| Crystal | Space group | Method | Remark | Formation energy from the elements [eV atom⁻¹] |
|---|---|---|---|---|
| Sr6Se3TeS2 | C2/m | PET-OMAD-S (machine-learned potential) | - | -2.04 |
| TiIr2Al | Fm-3m | RPA@r²SCAN | doubtful: it includes the strain energy of another functional's geometry | -0.92 |
| Rb3RhH6 | Fm-3m | PET-OMat-S (machine-learned potential) | - | -0.31 |
| TaTi3CN | Cm, No. 8 | rev-vdW-DF2 | doubtful: it includes the strain energy of another functional's geometry | -1.01 |
| KNaN2Cl | C2/m, No. 12 | DFT-PBEsol | - | -0.80 |
| MgGeSb2 | I-42d | N12 | - | 0.03 |
| Mg2HgZnS4 | R3m, No. 160 | DFT (LDA) | doubtful: it includes the strain energy of another functional's geometry | -1.01 |
| AgGa2SbSe2 | I-4m2, No. 119 | DFT (r2SCAN) | - | -0.37 |